First-principles data

Compound, Symmetry, System, Functional, Remark, Result
hexagonal Ti5Si3, P63/mcm, interstitial titanium (Ti_i), PBEsol, the same calculation in r2SCAN missed its lab check on diffusion in compounds; its lowest form is Ti on Si's site plus Si interstitial; a lower path may exist, "migration barrier in the basal plane 2.65 eV; activation energy for diffusion in the basal plane (formation + migration), stoichiometric crystal at 300 °C 5.10 eV; basal-plane migration barrier relative to the lowest metastable state on the path 2.48 eV"
tetragonal WSi2, I4/mmm, "silver diffusion via vacancies, substituting for W, as a complex with a vacant W site", r2SCAN, not checked against measurements; an upper bound; activation energies built on it missed their lab check, "in-plane migration barrier, (001) plane 7.13 eV; upper limit on the migration energy for diffusion in all three dimensions 8.09 eV; energy of the highest solute–vacancy exchange transition state above the lowest-energy solute–vacancy pair 3.03 eV"